Simulation summary

At the DFT (PBEsol) level, the 180° DW on (100) in o-ZrO2 (Pca21) (under a biaxial strain of +2% in the two directions perpendicular to the polar axis, with the tetragonal pattern kept and the polar layers in register) (remark: not checked against measurements) shows a wall energy of 149.2 mJ/m², a barrier for the whole wall to move one step (with oxygen staying in its cation tetrahedron) of 87.1 mJ/m² and a change in polarization across the wall (with oxygen staying in its cation tetrahedron) of 93.1 μC/cm².